Calculated properties

- Pb₅Sn₃Se₈ (space group P2/m, #10), neutral V_{Se} defect (site 3 of 5), cell size N_atoms = 32: PBEsol (remark: doubtful) net spin moment of the cell 0.087 μB
- molybdenum (Mo) (space group Im3̄m, #229), (110) surface plane, 13.4-Å-thick slab: r2SCAN density of states within about 0.2 eV of the Fermi level 0.733 states/eV per atom
- aluminium vanadate (AlVO₄) (space group P6₃mc, #186), Zn_{Al} defect, sublattice concentration 1/6: HSE06 theoretical widest gap near the Fermi level 4.353 eV, theoretical gap between filled and empty levels 0.075 eV, net spin moment of the cell 1 μB, largest spin moment on one atom 0.105 μB
- GeSiO4 (space group P21/c), (001) surface, 9.4 Å film: PBE mean distance to the nearest neighbour 1.736 Å, distance between the film's outermost nuclei 8.878 Å, shortest distance between two atoms 1.639 Å
- TaNbWC₃ (space group I4mm, #107), neutral Ta_{Nb} defect, relative to the pure elements, supercell of 30 atoms: PBEsol (remark: doubtful: it includes the strain energy of another functional's geometry) defect formation energy -0.10 eV
- TiSiC2 (space group P3m1): PET-OMat-S (machine-learned potential) elastic constant C44 47.95 GPa
- CsKF₂ (space group P4/mmm, #123): PET-MAD-S 1.6+D3(BJ) (machine-learned potential) bulk modulus 26 GPa
- SnPtSe₄ (space group P2₁/m, #11), atomically thin sheet, thickness 1 layer: rev-vdW-DF2 energy of formation -0.29 eV/atom
- Tl2ClBr (space group R-3m), (11-20) surface, 9.1 Å film: PBE theoretical smallest direct gap 2.956 eV
- Ge₂SiC (space group R3m, #160): revPBE density of states within about 0.4 eV of the Fermi level 0.136 states/eV per atom
- NbZrTiN3 (space group Fmm2): PET-MAD-S 1.6 (machine-learned potential) volume 11.0 Å³/atom
- Ag (space group Fm-3m), (111) surface, 9.6 Å film: WC (remark: doubtful: it includes the strain energy of another functional's geometry) surface energy 1.00 J/m2; vs experimental value: Ag (Fm-3m): mean surface energy 1.13 J/m²
- Ir₃Pt (0001) surface (space group P6₃/mmc, #194), 9.0-Å-thick slab: rVV10 theoretical band gap 0.00 eV
- zinc-blende gallium nitride, Si_{Ga} defect, sublattice concentration 1/16: PBEsol (remark: doubtful) substitution energy -0.04 eV
- rock-salt KCl (space group Fm-3m), neutral K vacancy, 32-atom cell: PBEsol largest spin moment on one atom 0.113 μB
- BiSbSeTe₂ (space group R3m, #160): PET-OMat-S (machine-learned potential) (remark: doubtful: it includes the strain energy of another functional's geometry) energy of formation -0.18 eV/atom
- IrPd2NiGe2 (space group P21/m), neutral Ni-on-Ge antisite (next to 3 Ir, 1 Ni and 5 Pd), 24-atom cell, from the pure elements: MACE-MPA-0 (machine-learned potential) defect formation energy 1.74 eV
- W₄SSe₇ (space group Pm, #6), P_{Se} defect (site 2 of 7), sublattice concentration 1/14: GFN1-xTB (tight binding) (remark: doubtful: it relaxed to a cell whose proportions differ from the given one's by over 8%) theoretical widest gap near the Fermi level 0.614 eV, theoretical gap between filled and empty levels 0.000 eV
- LiNaAg₂O₂ (space group C2/c, #15), neutral Ag_{Na} defect, cell size N_atoms = 24: PBE largest shift of a host atom 0.097 Å
- Sn₅Ge₃Si₂ (space group R3m, #160), Al_{Sn} defect (next to 3 Ge and 1 Sn), 20% Al doping: PBE (remark: doubtful) density of states within about 0.4 eV of the Fermi level 0.225 states/eV per atom
- In₃Ga₂As₅ (100) surface (space group Imm2, #44), 6.3-Å-thick slab: WC electron affinity 4.47 eV
- Fe₂CoNi₂ (space group Imm2, #44): r2SCAN (remark: doubtful: it includes the strain energy of another functional's geometry) energy of formation -0.06 eV/atom
- SnGe₉ (space group Cm, #8), neutral V_{Ge} defect (site 3 of 9), 30-atom cell, Sn-rich growth conditions: MACE-MPA-0 (machine-learned potential) defect formation energy 0.54 eV
- W₂Mo₂S₇Te (space group P1, #1), P_{S} defect (site 7 of 7), sublattice concentration 1/14: PET-OMAD-S (machine-learned potential) (remark: doubtful: it includes the strain energy of another functional's geometry) substitution energy 1.22 eV
- CdPtF₆ (space group R3̄, #148), neutral Ptᵢ defect, cell size N_atoms = 32: LDA theoretical widest gap near the Fermi level 0.987 eV, theoretical gap between filled and empty levels 0.987 eV
- MgAl₅ (010) surface (space group C2/m, #12), 4.4-Å-thick slab: PBEsol surface energy 1.04 J/m2
- HgZnSeTe (space group P2, #3): PBEsol lattice constant a 7.313 Å, lattice constant b 4.273 Å, lattice constant c 9.600 Å
- ZrTi₂FeNi₂ (010) surface (space group P2₁/m, #11), 4.1-Å-thick slab: PBEsol (remark: doubtful) mean distance to the nearest neighbour 2.345 Å, distance between the film's outermost nuclei 2.337 Å, shortest distance between two atoms 2.244 Å
- Co2RhIr (space group Pmm2): r2SCAN theoretical band gap 0.00 eV
- CoAg2Sn2 (space group P-6m2): PET-OMat-S (machine-learned potential) elastic constant C44 36.93 GPa, Poisson's ratio (Hill average) 0.314, longitudinal speed of sound in a polycrystal 4.028 km/s, transverse speed of sound in a polycrystal 2.099 km/s, elastic Debye temperature 260.6 K
- In₂AlAs₂Sb (112̄0) surface (space group P3m1, #156), 6.5-Å-thick slab: PBE (remark: doubtful: it includes the strain energy of another functional's geometry) surface energy 0.40 J/m2
- Sc4S3Se3, neutral Se-on-S antisite (6-fold site) in a sheet, 20-atom cell, from the pure elements: PBE defect formation energy 0.29 eV